Simulation summary

Compound  Symmetry  Theory  Result
Y3Ag2Ga  P4/mmm  PBEsol  C33 105.7 GPa; C44 41.28 GPa; Poisson's ratio from the Hill-averaged bulk and shear moduli 0.310; polycrystalline P-wave velocity 4.173 km s⁻¹; shear sound speed (polycrystalline) 2.188 km s⁻¹; elastic Debye temperature θD 257.5 K
BeLiAgGeS4  I-4  CAM-B3LYP+SOC  C33 94.84 GPa; C44 32.91 GPa; Poisson's ratio from the Hill-averaged bulk and shear moduli 0.285; polycrystalline P-wave velocity 5.399 km s⁻¹; shear sound speed (polycrystalline) 2.961 km s⁻¹; elastic Debye temperature θD 367.0 K
Ga2Zn2Ba2Sr  No. 166  PBEsol  C33 17.03 GPa; C44 4.57 GPa; Poisson's ratio from the Hill-averaged bulk and shear moduli 0.276; polycrystalline P-wave velocity 2.544 km s⁻¹; shear sound speed (polycrystalline) 1.415 km s⁻¹; elastic Debye temperature θD 147.7 K
GaPdLaN  No. 129  PBEsol  C33 227.2 GPa; C44 61.15 GPa; Poisson's ratio from the Hill-averaged bulk and shear moduli 0.321; polycrystalline P-wave velocity 4.917 km s⁻¹; shear sound speed (polycrystalline) 2.525 km s⁻¹; elastic Debye temperature θD 326.5 K
AlNiH6  No. 148  PBEsol  C33 126.2 GPa; C44 26.62 GPa; Poisson's ratio from the Hill-averaged bulk and shear moduli 0.155; polycrystalline P-wave velocity 5.197 km s⁻¹; shear sound speed (polycrystalline) 3.320 km s⁻¹; elastic Debye temperature θD 563.7 K
ordered Sc2In0.5Ga0.5C  No. 187  PBEsol  C33 187.2 GPa; C44 44.65 GPa; Poisson's ratio from the Hill-averaged bulk and shear moduli 0.242; polycrystalline P-wave velocity 6.019 km s⁻¹; shear sound speed (polycrystalline) 3.510 km s⁻¹; elastic Debye temperature θD 447.2 K
In2RuMg6  No. 189  PBEsol  C33 61.99 GPa; C44 20.36 GPa; Poisson's ratio from the Hill-averaged bulk and shear moduli 0.297; polycrystalline P-wave velocity 4.314 km s⁻¹; shear sound speed (polycrystalline) 2.319 km s⁻¹; elastic Debye temperature θD 281.1 K
NaZnBi  P63mc  PBEsol  C33 58.30 GPa; C44 26.63 GPa; Poisson's ratio from the Hill-averaged bulk and shear moduli 0.248; polycrystalline P-wave velocity 3.198 km s⁻¹; shear sound speed (polycrystalline) 1.851 km s⁻¹; elastic Debye temperature θD 212.0 K
Au2Mg2Ba  No. 139  PBEsol  C33 73.44 GPa; C44 22.21 GPa; isotropically averaged Drude plasma energy 4.836 eV; bare in-plane plasma frequency ωp,ab 4.878 eV; Drude plasma energy ħω_p along the c axis 4.750 eV; directionally averaged resistivity–mean free path product 15.34 10⁻¹⁶ Ω m²
In2YCsBr6  No. 146  HSE06  C33 11.65 GPa; C44 3.90 GPa; highest Γ-point phonon frequency of the simulation cell 176.2 cm⁻¹; Poisson's ratio from the Hill-averaged bulk and shear moduli 0.412; polycrystalline P-wave velocity 1.909 km s⁻¹; shear sound speed (polycrystalline) 0.738 km s⁻¹
ordered Mg0.5Cd0.5RhN  No. 123  r2SCAN  C33 632.4 GPa; C44 36.14 GPa; Poisson's ratio from the Hill-averaged bulk and shear moduli 0.338; polycrystalline P-wave velocity 5.371 km s⁻¹; shear sound speed (polycrystalline) 2.660 km s⁻¹; elastic Debye temperature θD 372.5 K
SrRuRhP2  I-4m2  HSE06  C33 108.4 GPa; C44 20.93 GPa; Poisson's ratio from the Hill-averaged bulk and shear moduli 0.288; polycrystalline P-wave velocity 5.098 km s⁻¹; shear sound speed (polycrystalline) 2.780 km s⁻¹; elastic Debye temperature θD 350.3 K
BeCN2  No. 119  PBEsol  C33 463.6 GPa; C44 7.85 GPa; Poisson's ratio from the Hill-averaged bulk and shear moduli 0.369
Zn3Zr4Hf  No. 123  PBEsol  C33 124.7 GPa; C44 78.26 GPa; Poisson's ratio from the Hill-averaged bulk and shear moduli 0.344; polycrystalline P-wave velocity 4.469 km s⁻¹; shear sound speed (polycrystalline) 2.177 km s⁻¹; elastic Debye temperature θD 273.2 K
LuCa2S3  No. 164  r2SCAN  C33 130.7 GPa; C44 63.97 GPa; Poisson's ratio from the Hill-averaged bulk and shear moduli 0.218; polycrystalline P-wave velocity 5.656 km s⁻¹; shear sound speed (polycrystalline) 3.395 km s⁻¹; elastic Debye temperature θD 402.0 K
LuY2Mg3  No. 123  HSE06  C33 61.86 GPa; C44 48.08 GPa; Poisson's ratio from the Hill-averaged bulk and shear moduli 0.239